Crystal & System & Theory & Kinetic energy of the W along the normal (at 159.25 fs) [eV] & Kinetic energy of the W along the normal (at 207.25 fs) [eV] & Kinetic energy of the W along the normal (at 261.25 fs) [eV] \\
\hline
initially adsorbate-free W(110) slab with O added at an areal density of 1.2 nm⁻² & recoil ejection of W from the surface, outward normal kick of 11.45 eV, W site with 10 W-W and 1 W-O bonds to the surface, 1.16 Å down from the uppermost atom, 0.85 nm² surface cell at 0 K, one trajectory & r2SCAN molecular dynamics & 1.24 & 0.85 & 0.69 \\